DFT results

NaInAs (C2/m) | DFT (PBEsol) | shortest bond length from In to its first coordination sphere: 2.704 Å | maximum distance from In to its first-shell neighbors: 2.862 Å
Pt4Al5In (Cm) | r2SCAN meta-GGA | shortest bond length from In to its first coordination sphere: 2.621 Å | maximum distance from In to its first-shell neighbors: 3.155 Å
InGa3N3Sb (Cm) | r2SCAN meta-GGA | shortest bond length from In to its first coordination sphere: 2.160 Å | maximum distance from In to its first-shell neighbors: 2.486 Å
Ni3Pd3InSn (Pm) | r2SCAN meta-GGA | shortest bond length from In to its first coordination sphere: 2.675 Å | maximum distance from In to its first-shell neighbors: 2.842 Å
In2AlTeSe2 (Cm) | HSE06+D3 | shortest bond length from In to its first coordination sphere: 2.618 Å | maximum distance from In to its first-shell neighbors: 2.807 Å
Pd4AuIn (C2/m) | r2SCAN meta-GGA | shortest bond length from In to its first coordination sphere: 2.813 Å | maximum distance from In to its first-shell neighbors: 2.887 Å